First-principles data

r²SCAN predicts that Mn3HgSe3Te in P3m1, no. 156 (remark: not the ground state) has an atomic volume of 28.1 Å³ per atom. CHGNet 0.3.0 (machine-learned potential) predicts that Ni3Co in P-6m2, no. 187 (biaxial ε_∥ = +0.5%, (0001) plane) has an atomic volume of 10.9 Å³ per atom.